DFT results

r2SCAN molecular dynamics predicts that the recoil ejection of GeCl from the surface of slab of Si0.5Ge0.5(100)-(2×1) with one Cl at each end of every surface dimer (kick along the outward normal to the group GeCl as a whole, which has 1 Ge-Ge and 2 Ge-Si bonds to the surface and whose Ge lies 2.07 Å below the highest atom, 1.22 nm² cell at 0 K) (remark: not checked against measurements) has an outward E_kin of GeCl after escape (estimate for 7.664 eV recoil) of 0.53 eV.